First-principles data

Q: What does DFT (r2SCAN) give for RbUO$_3$Cl [P2$_1$/m, monoclinic]?
A: The O 2p orbital occupancy per atom is 4.4, the centre of gravity of the occupied O 2p states with respect to the top of the valence band is -2.55 eV, the Cl 3p orbital occupancy per atom is 5.5 and the centre of gravity of the occupied Cl 3p states with respect to the top of the valence band is -1.67 eV.